Computed values

A two-dimensional crystal of Mo3TaSe5S3 was studied in PET-OMat-S (machine-learned potential), where its energy of mixing from Mo4Se5S3 and Ta4Se5S3 as such sheets equals -1.416 meV/atom.